r2SCAN meta-GGA gives Ti on Ga's site in ZnInGaO4 [R3m] (ordered model, charge +1) an off-center displacement of Ti of 0.01 angstrom.

DFT (PBEsol) gives the band of the O-H stretch of weakly hydrogen-bonded OH bonded to Si (one mode per cell) at the reacting site after the step O-MoCl4* + H2O → O-MoCl3(OH)* + HCl (earlier: MoCl5 binds at O-H and loses Cl as HCl) on (101) surface of α-cristobalite SiO₂ with 4.9 Q³ silanols/nm² (1.6 nm² surface cell) (remark: such values missed their lab check in r2SCAN+rVV10; the product may have lower forms) a harmonic vibrational wavenumber ν̃ of 3304 cm⁻¹.